Computed values

Task: estimate the ωB97M-V//ωB97X-D3(BJ) result for the gas-phase dissociative ionization e⁻ + RuCp(SiH3)(CO) → RuCp(CO)⁺ + SiH3 + 2 e⁻ (remark: not checked against measurements).
Answer: Eth (thermochemical, 0 K) 9.86 eV

Task: estimate the r²SCAN-D4//ωB97X-D3(BJ) result for dissociative electron attachment to gas-phase AsCl2(NCO) producing AsCl2⁻ and NCO (remark: not checked against measurements; a ground state's spin is unsure).
Answer: Eth (thermochemical, 0 K) 1.53 eV

Task: estimate the r²SCAN-D4//ωB97X-D3(BJ) result for the gas-phase ion-pair formation e⁻ + c-C4H8 → C4H7⁺ (SMILES [CH]1CCC1) + H⁻ + e⁻ (parent molecule: cyclobutane) (remark: not checked against measurements).
Answer: Eth (thermochemical, 0 K) 10.28 eV

Task: estimate the CCSD(T)//ωB97X-D3(BJ) result for the gas-phase ion-pair formation e⁻ + GaH3(NH3) → GaH3⁻ + NH3⁺ + e⁻ (remark: not checked against measurements).
Answer: Eth (thermochemical, 0 K) 10.67 eV

Q: What does ωB97M-V//ωB97X-D3(BJ) give for dissociative electron attachment to gas-phase Fe(CO)(NO) producing Fe(NO)⁻ and CO (remark: not checked against measurements; spin-contaminated)?
A: The Eth (thermochemical, 0 K) is -0.04 eV.

Q: What does CCSD(T)//ωB97X-D3(BJ) give for O⁻ production by DEA to gas-phase SO2I2 with SOI2 as the neutral fragment (remark: not checked against measurements)?
A: The Eth (thermochemical, 0 K) is 2.56 eV.

Task: estimate the ωB97M-V//ωB97X-D3(BJ) result for the gas-phase dissociative electron attachment e⁻ + SnCl4(PMe3) → SnCl3(PMe3)⁻ + Cl (remark: not checked against measurements).
Answer: Eth (thermochemical, 0 K) 0.07 eV

Q: What does PBE0-D3(BJ)//ωB97X-D3(BJ) give for the gas-phase dissociative electron attachment e⁻ + PtOBr2 → PtOBr + Br⁻ (remark: not checked against measurements; a ground state's spin is unsure)?
A: The Eth (thermochemical, 0 K) is -1.39 eV.

Task: estimate the ωB97M-V//ωB97X-D3(BJ) result for the gas-phase dissociative ionization e⁻ + Sn(OMe)3 → Sn(OMe)2 + OCH3⁺ (rearranged) + 2 e⁻ (remark: not checked against measurements).
Answer: Eth (thermochemical, 0 K) 8.32 eV

Task: estimate the PBE0-D3(BJ)//ωB97X-D3(BJ) result for the gas-phase ion-pair formation e⁻ + SbH2(NMe2) → SbH(NMe2)⁺ + H⁻ + e⁻ (remark: not checked against measurements).
Answer: Eth (thermochemical, 0 K) 8.74 eV

Task: estimate the ωB97M-V//ωB97X-D3(BJ) result for the gas-phase dissociative electron attachment e⁻ + TeHMe → TeMe⁻ + H (remark: not checked against measurements).
Answer: Eth (thermochemical, 0 K) 1.03 eV

Task: estimate the PBE0-D3(BJ)//ωB97X-D3(BJ) result for the gas-phase dissociative ionization e⁻ + MgH(OEt) → Mg(OEt)⁺ + H + 2 e⁻ (remark: not checked against measurements).
Answer: Eth (thermochemical, 0 K) 10.14 eV